Computed values

Task: estimate the r²SCAN result for orthorhombic Sr2Au3Ga4Bi [C222, #21].
Answer: cell parameter a 6.402 Å, b 6.446 Å and cell length c 11.05 Å

Task: estimate the r²SCAN result for 2H delafossite AuAlO2.
Answer: cell parameter a 2.899 Å, cell length c 12.23 Å, density ρ 9.549 g/cm³, mean NN distance 1.969 Å and mean Au–neighbor distance (2 nearest neighbors) 2.115 Å

Q: What does r²SCAN give for a Zn dopant on an Au site (site 4 of 5) in monoclinic Sr4Au5Ge3 [Cm, #8] (on 1 of 15 sublattice sites)?
A: The cell parameter a is 11.13 Å, the b is 4.647 Å, the cell length c is 11.06 Å, the avg. dopant–NN distance (3 neighbors) is 2.652 Å and the volumetric strain based on volume per atom is -0.418 %.

Task: estimate the r²SCAN result for a Hf dopant on an Y site in hexagonal YPtP [P-6m2, #187] (on 1 of 12 sublattice sites).
Answer: cell parameter a 4.094 Å, cell length c 3.879 Å, avg. dopant–NN distance (12 neighbors) 2.981 Å and volumetric strain based on volume per atom -1.351 %